DFT results

tetragonal Nb5Ag (P4/mmm), in the Nb5Cu lattice / GGA-PBEsol / lowest Γ-point phonon frequency excluding acoustic modes (imaginary reported as negative) 79.83 cm⁻¹
tetragonal Sc3Au2Cu (P4/mmm) / LAK / DOS within ~0.2 eV of EF 0.613 states/eV per atom